Task: estimate the r²SCAN+U result for FeGeSbO6 (P42nm).
Answer: magnetic moment per atom 0.00 Bohr magnetons per atom